Computed values

Crystal; Space group; Functional; Result
orthorhombic CdBeSe2; Pna2_1; r2SCAN+rVV10; "density 5.28 g cm⁻³; energy above the convex hull of competing phases 20 meV atom⁻¹; crystal binding energy relative to isolated atoms 3.47 eV per atom"
hexagonal LaCo2Ga9; P6/mmm; PBEsol; "density 7.37 g cm⁻³; energy above the convex hull of competing phases 37 meV atom⁻¹; density of states at the Fermi energy 0.35 per eV per atom"